With HSE06, we obtain for cubic Ca1 In1 [Pm-3m] (keeping the CaLi lattice) (remark: doubtful) a ν_H of 0.165.
Calculations on ZrIrAs [P-43m] with PBEsol yield a speed of sound (longitudinal, polycrystalline) of 4.380 km/s, a speed of sound (shear waves, polycrystal) of 1.925 km/s and an elastic Debye temperature θ_D of 239.7 K.
With LAK, we obtain for monoclinic Si2 Te5 [C2/m] (remark: doubtful: it includes the strain energy of another functional's geometry) a heat of formation of 0.2 eV/atom.
With PBEsol, we obtain for MoFe4Au [F-43m] (+2% biaxial strain in the (001) plane, other dimensions held) (remark: doubtful) a magnetic moment of 1.1 μB per atom.